## AuCu₃In₂ (Amm2)
N12 results
near-Fermi-level density of states (DOS, window half-width ≈ 0.2 eV): 0.223 states/eV per atom